Calculated properties

crystal  space group  system  method  remark  result  expt.
Sr4Sb2S  I-42d  (100)-oriented surface, slab: large  the study of adsorption in HSE06 (starting from r2SCAN+rVV10's structures)  at this coverage  HSE06 adsorption energy of H 0.52 eV  -
ZnO  Pm-3n  -  r²SCAN  -  shear modulus G 27 GPa; Young's modulus E 75 GPa  ZnO (P63mc): shear modulus 44.2 GPa, Young's modulus 129 GPa (approximate, value used for microwire)